{"formula": "slab model of the orthorhombic Pbcn Hf₀.₅Zr₀.₅O₂ (101) surface (free-standing, 8 cation layers)", "case": "indices defined for lattice constants 4.9, 5.7, 5.2 Å, hafnium and zirconium occupying alternate planes, double-sided adsorption with 2 H₂O per side in a 41 Å² cell", "xc": "one-shot HSE06 on r2SCAN+rVV10 orbitals and geometries", "remark": "not checked against measurements; the bare film is only metastable; it may have no barrier to the lower form; sensitive to the arrangement of H; only metastable", "ΔIP vs. bare film (bulk VBM reference, mean of both surfaces) [eV]": -0.28}
{"formula": "a free-standing (101) film of 8 cation layers cut from polar orthorhombic (Pca21) ZrO2", "case": "polar axis c, at +3% biaxial strain, with 1 × (OH⁻ added on the positive face and H⁺ added on the negative face) per 39 Å² cell", "xc": "r2SCAN+rVV10", "remark": "not checked against measurements; the bare film is only metastable; sensitive to the arrangement of H", "ΔIP vs. bare film (bulk VBM reference, mean of both surfaces) [eV]": 0.36}
{"formula": "a free-standing (101) film of 12 cation layers cut from polar orthorhombic (Pca21) HfO2", "case": "polar axis c, with 1 × (OH⁻ added on the positive face and H⁺ added on the negative face) per 36 Å² cell", "xc": "r2SCAN+rVV10", "remark": "not checked against measurements; the bare film is only metastable; sensitive to the arrangement of H", "ΔIP vs. bare film (bulk VBM reference, mean of both surfaces) [eV]": -0.56}